1. Y₂GaAl₄Si (Amm2): GGA-PBEsol elastic Debye temperature 382.1 K
2. BaCa₃O₄ (Pm-3m), keeping the SrCa₃O₄ lattice: r²SCAN elastic Debye temperature 532.3 K
3. BaNiPb₂ (Cmcm): GGA-PBEsol elastic Debye temperature 175.0 K
4. BiScCl₆ (R-3): GGA-PBEsol elastic Debye temperature 224.1 K
5. CaSnS₃ (Cmcm), keeping the SrSnS₃ lattice: r²SCAN elastic Debye temperature 314.3 K
6. MnNi₅ (Imm2): PET-OMat-S (machine-learned potential) (remark: not the ground state) elastic Debye temperature 436.5 K
7. Ti₃Pt (Cmcm): r²SCAN elastic Debye temperature 230.4 K
8. KSnS2 (R-3m): GGA-PBEsol elastic Debye temperature 237.9 K
9. wurtzite CdTe (P63mc): GGA-PBEsol elastic Debye temperature 158.8 K [lab value: CdTe (F-43m): Debye temperature 158 K]
10. RbMg4Sb3 (P4/mmm): GGA-PBEsol elastic Debye temperature 193.7 K
11. Nb₁₁W (Immm): GGA-PBEsol elastic Debye temperature 240.5 K
12. Ag₂ZnSiTe₄ (I-4): r²SCAN elastic Debye temperature 190.7 K